Simulation summary

HSE predicts that near-interface oxygen vacancy in a-La2O3/a-SiO2 (layer: amorphous La2O3, distance from interface 2: 5.8 Å, bonded atoms: 3 La) (remark: one site in one model; the glass itself may hold the carrier; a lower structure may be missing; this method missed its lab check; includes rebonding) has an unrelaxed trap level (+2 → +1, initial-state geometry) above the valence band top of amorphous La2O3 of 4.74 eV, an E_rel (q: +2 → +1, after the vertical transition) of 0.84 eV, an unrelaxed trap level (+1 → +2, initial-state geometry) above the valence band top of amorphous La2O3 of 2.87 eV, an E_rel (q: +1 → +2, after the vertical transition) of 1.03 eV and a ΔQ between the relaxed geometries of charge states +2 and +1 of 6.2 amu^½ Å.